According to r2SCAN+rVV10//rev-vdW-DF2, the reaction Ru(Me-amd)* → Ru* + Me-amd* on Ru(0001) (Me-amd: N,N'-dimethylacetamidinate) (remark: this method puts whole depositions too far uphill) has a ΔrE for separately adsorbed species of -0.22 eV.
According to optB88-vdW//r2SCAN+rVV10, the reaction MoO2Cl2 → MoO2Cl2* (between the inhibitors) at a full inhibitor layer of ethanethiol (bound by EtSH → C2H5S* + ½ H2; 5.9 per nm²) on bare Mo(110) slab (slab cell with a surface area of 1.54 nm²) (remark: not checked against measurements; the inhibitors move aside, over an unknown barrier) has a reaction energy to the adsorbed products, relative to the separated reactants of -2.86 eV.